According to r2SCAN meta-GGA, FeCuF4 (C2/m) has a volume per atom of 12 Å³/atom.
At the DFT (PBE) level, B20 GaPd shows a compression modulus of 129 GPa.